DFT (r2SCAN) run on MgZn₂S₃ [Cm, no. 8], In_Zn, 1 in 10 finished: unit cell dimension a = 6.770 Å, b lattice parameter = 11.66 Å, c-axis length = 3.935 Å, mean distance between the dopant and its 4 nearest neighbours = 2.632 Å, relative change in volume per atom = 2.551 %
hybrid DFT (HSE06) run on Ba₂TiSnO₆ [Pmm2, no. 25], S_O (site 1 of 5), 1 in 24 finished: unit cell dimension a = 4.060 Å, b lattice parameter = 8.064 Å, c-axis length = 4.222 Å, mean separation between the doped site and its nearest neighbour (NN) = 2.322 Å, relative change in volume per atom = 2.784 %
DFT (r2SCAN) run on In₅Ga₂As₂Sb₅ [R3m, no. 160] finished: unit cell dimension a = 4.461 Å, c-axis length = 76.68 Å
DFT (r2SCAN) run on AgF₂ [I4/mcm, no. 140] finished: unit cell dimension a = 5.534 Å, c-axis length = 10.83 Å, density = 5.843 g/cm³, mean distance to the closest neighbouring atom = 2.048 Å, minimum atomic pair distance r_min = 1.972 Å [experiment: AgF2 (Pbca): density 5.942 g/cm³ (293 K)]
DFT-PBEsol run on YbNiSb half-Heusler, Cu_Ni, 1 in 8 finished: unit cell dimension a = 6.273 Å, mean distance between the dopant and its 8 nearest neighbours = 2.746 Å, relative change in volume per atom = 0.556 %
DFT (r2SCAN) run on Nb₂O₅ [P1̄, no. 2] finished: unit cell dimension a = 3.825 Å, b lattice parameter = 3.981 Å, c-axis length = 6.726 Å
DFT (r2SCAN) run on SnGe₁₂Si₃ [Pm, no. 6], Al_Ge (site 9 of 12), 1 in 24 finished: unit cell dimension a = 6.977 Å, b lattice parameter = 4.006 Å, c-axis length = 13.38 Å, mean distance between the dopant and its 4 nearest neighbours = 2.446 Å, relative change in volume per atom = 0.406 %
r2SCAN+D3(BJ) run on GeS₂ [P4₂/nmc, no. 137], Si_Ge, 1 in 8 finished: unit cell dimension a = 3.460 Å, c-axis length = 11.03 Å, mean distance between the dopant and its 4 nearest neighbours = 2.152 Å, relative change in volume per atom = -0.710 %
DFT (r2SCAN) run on InGaN₂ [Cc, no. 9], Cd_In (site 1 of 2), 1 in 12 finished: unit cell dimension a = 6.771 Å, b lattice parameter = 11.60 Å, c-axis length = 5.442 Å, mean distance between the dopant and its 4 nearest neighbours = 2.224 Å, relative change in volume per atom = 0.140 %
DFT (r2SCAN) run on Ba₃Sr₃As₄P₂ [P6̄2m, no. 189], La_Ba, 1 in 9 finished: unit cell dimension a = 8.346 Å, c-axis length = 6.420 Å, mean distance between the dopant and its 6 nearest neighbours = 3.110 Å, relative change in volume per atom = -1.458 %
DFT (r2SCAN) run on In₈N₅P₃ [Pm, no. 6] finished: unit cell dimension a = 6.521 Å, b lattice parameter = 3.761 Å, c-axis length = 12.38 Å
DFT (r2SCAN) run on CsCl-type VRu, Sb_V, 1 in 16 (remark: doubtful: the cells may be in different spin or electronic states, so their differences needn't come from the stated change) finished: unit cell dimension a = 3.012 Å, mean distance between the dopant and its 8 nearest neighbours = 2.662 Å, relative change in volume per atom = 2.632 %
DFT (r2SCAN) run on HCrO₂ [Cc, no. 9] finished: unit cell dimension a = 5.884 Å, b lattice parameter = 8.685 Å, c-axis length = 5.691 Å
DFT (r2SCAN) run on Sn₃Si₃C₄Ge₂ [Cm, no. 8] finished: unit cell dimension a = 6.188 Å, b lattice parameter = 10.70 Å, c-axis length = 6.309 Å, density = 5.314 g/cm³, mean distance to the closest neighbouring atom = 2.057 Å, β (conventional cell) = 108.6 °
DFT (r2SCAN) run on CrPd14Ga [P4/mmm] finished: unit cell dimension a = 5.511 Å, c-axis length = 7.797 Å
DFT-PBEsol run on Ba₃ScRu₂O₉ [P3̄m1, no. 164], Ca_Ba (site 1 of 2), 1 in 6 finished: unit cell dimension a = 5.649 Å, c-axis length = 6.910 Å, mean distance between the dopant and its 12 nearest neighbours = 2.789 Å, relative change in volume per atom = -1.350 %
DFT (r2SCAN) run on Sc4AlN3 [P63/mmc], Si substituting for Al, 25% Si finished: unit cell dimension a = 3.196 Å, c-axis length = 24.62 Å, mean distance between the dopant and its 12 nearest neighbours = 3.018 Å, relative change in volume per atom = -0.978 %
DFT-PBEsol run on Sr3AuIn3Ge2 [P31m] finished: unit cell dimension a = 7.533 Å, c-axis length = 4.628 Å
DFT (r2SCAN) run on CoSeS [P2₁3, no. 198], Te_S, 1 in 8 finished: unit cell dimension a = 5.689 Å, mean distance between the dopant and its 4 nearest neighbours = 2.483 Å, relative change in volume per atom = 3.132 %
DFT (r2SCAN) run on wurtzite-stannite Cu₂HgSiSe₄ finished: unit cell dimension a = 8.035 Å, b lattice parameter = 6.809 Å, c-axis length = 6.588 Å
hybrid DFT (HSE06) run on BaPbHf2O6 [Amm2], Cu substituting for Pb, 1 in 4 finished: unit cell dimension a = 8.201 Å, b lattice parameter = 5.818 Å, c-axis length = 5.919 Å, mean separation between the doped site and its nearest neighbour (NN) = 2.063 Å, relative change in volume per atom = -2.381 %
DFT (r2SCAN) run on ScTi₄Rh₅ [P4/mmm, no. 123] finished: unit cell dimension a = 2.999 Å, c-axis length = 16.82 Å, density = 8.243 g/cm³, mean distance to the closest neighbouring atom = 2.676 Å, minimum atomic pair distance r_min = 2.616 Å
DFT (r2SCAN) run on KNaTa₂O₆ [Amm2, no. 38], Ti_Ta, 1 in 6 finished: unit cell dimension a = 7.936 Å, b lattice parameter = 5.593 Å, c-axis length = 5.595 Å, mean distance between the dopant and its 6 nearest neighbours = 1.978 Å, relative change in volume per atom = -0.661 %
DFT-PBEsol run on SrCaSi [P31m, no. 157] finished: unit cell dimension a = 7.973 Å, c-axis length = 4.789 Å
DFT (r2SCAN) run on Na₄AgCuP₂ [C2/m, no. 12], Mg_Cu, 1 in 4 finished: unit cell dimension a = 7.090 Å, b lattice parameter = 8.640 Å, c-axis length = 5.410 Å, mean distance between the dopant and its 2 nearest neighbours = 2.419 Å, relative change in volume per atom = 1.940 %
DFT-PBEsol run on MnCo2Sn [Fm-3m] finished: unit cell dimension a = 5.901 Å [experiment: a = 6 Å (L2_1 Heusler, bulk)]
DFT (r2SCAN) run on wurtz-stannite Cu₂ZnSiS₄, Ag_Cu, 1 in 8 finished: unit cell dimension a = 7.326 Å, b lattice parameter = 6.472 Å, c-axis length = 6.159 Å, mean distance between the dopant and its 4 nearest neighbours = 2.485 Å, relative change in volume per atom = 1.900 %
DFT (r2SCAN) run on Ru8Al15Sb [C2] finished: unit cell dimension a = 12.98 Å, b lattice parameter = 8.068 Å, c-axis length = 8.878 Å
DFT (r2SCAN) run on Co₄NiCu₂ [R3m, no. 160], Ir_Co (next to 6 Co, 3 Cu and 3 Ni), 25% Ir finished: unit cell dimension a = 2.557 Å, c-axis length = 43.48 Å, mean distance between the dopant and its 12 nearest neighbours = 2.593 Å, relative change in volume per atom = 7.062 %
DFT (r2SCAN) run on La2Ni4GeP3 [P4mm] finished: unit cell dimension a = 4.036 Å, c-axis length = 9.773 Å
DFT (r2SCAN) run on V₂MnPd₆ [C2/m, no. 12] finished: unit cell dimension a = 8.556 Å, b lattice parameter = 3.885 Å, c-axis length = 8.205 Å, density = 10.02 g/cm³, mean distance to the closest neighbouring atom = 2.625 Å, β (conventional cell) = 104.8 °
DFT (r2SCAN) run on B1 ScS, Pd_Sc, 1 in 16 finished: unit cell dimension a = 5.238 Å, mean distance between the dopant and its 6 nearest neighbours = 2.604 Å, relative change in volume per atom = 1.185 %